Computed values

Crystal	Symmetry	System	expt.	Functional	Remark	Result
GeSb2S4	-	nanosheet	-	HSEsol	doubtful	ionisation energy 5.31 eV
zinc blende ZnS	-	biaxially strained by +1.5% in the (001) plane	unstrained ZnS (sphalerite, F-43m): band gap = 3.67 eV	HSE06@PBE	-	computed band gap 3.26 eV
Mo3IrCuAl3 intermetallic	P3m1, trigonal	-	-	PBE	doubtful: it includes the strain energy of another functional's geometry	ΔEf -0.09 eV atom⁻¹
K2MoCl3Br3	R3m	-	-	LDA	-	electronic DOS in a window of about ±0.2 eV centered on the Fermi energy 0.605 states/eV per atom; spin polarization near the Fermi level 99.99 %; largest atomic spin magnetic moment 1.629 μ_B